First-principles data

r2SCAN+rVV10 gives bis(cyclopentadienyl)dimethylhafnium adsorbed on a full inhibitor layer of trimethoxy(propyl)silane (bound by Si(nPr)(OMe)3 → SiC5H13O2* + CH2O* + ½ H2; 2.0 per nm²), less one molecule per cell, on bare (110) face of tungsten (1.48 nm² supercell) (remark: the reference layer relaxed to a lower form) a closest approach of the molecule's C to any surface W atom of 2.16 Å, an elevation of the precursor's Hf above the highest non-hydrogen atom of the undisturbed layer of -0.9 Å and a sum of the Bader net atomic charges over the adsorbed molecule of -1.19 e.